First-principles data

Formula & System & Functional & Remark & Quadrupole coupling C_Q of ¹⁷O [MHz] & Field-gradient asymmetry η \\
\hline
a-InGaZnO$_{4}$ at a low density of 5.53 g/cm³ & O atom (bonded to 2 In and 3 Zn; 3.39 Å from the defect) at an O vacancy holding one H (charge +1; as H on metal; the missing O was bonded to 1 In, 1 Ga and 1 Zn; nearest metals Ga at 1.7 Å, Zn at 2.0 Å, In at 2.3 Å, Ga at 2.8 Å and Ga at 3.3 Å) & r2SCAN & such values missed their lab check; a learned potential made the glass; includes a lasting rearrangement of the glass & -1.60 & 0.68 \\